Simulation summary

| compound | case | theory | remark | result |
|---|---|---|---|---|
| interstitial O near the interface of amorphous HfO2 on amorphous InGaZnO4 | 1.8 Å into the amorphous HfO2 from interface 1, bonded to 3 Hf at charge +2, bonded to 1 Ga + 2 Hf + 1 In at charge -2 | TASK | one site in one model; the defect moves or rebonds away from this site; not converged with the cell's size; the same calculation in HSE06 missed its lab check | thermodynamic charge-state transition energy (+2/0) measured from the valence band top of amorphous InGaZnO₄ 0.46 eV |
| an O vacancy with added 2 Cl near the interface of amorphous Al2O3 on amorphous InGaZnO4 | 0.2 Å into the amorphous InGaZnO4 from interface 1 | TASK | one site in one model; a metastable level in HSE06; the glass itself may hold the carrier; the same calculation in HSE06 missed its lab check | thermodynamic charge-state transition energy (+2/+1) measured from the valence band top of amorphous InGaZnO₄ 0.67 eV |